First-principles data

With PET-OMat-S (machine-learned potential), we obtain for RhPt3 [Pm-3m] an energy of mixing from Pt and Rh in the Fm-3m structure of -14.68 meV/atom.

With AM05, we obtain for PtRh3 [Pm-3m, cubic] (remark: doubtful: it includes the strain energy of another functional's geometry) an energy of mixing from Pt and Rh in the Fm-3m structure of -13.15 meV/atom.

Calculations on PtRh [P4/mmm, tetragonal] with DFT-LDA (remark: doubtful: it includes the strain energy of another functional's geometry) yield an energy of mixing from Pt and Rh in the Fm-3m structure of -13.24 meV/atom.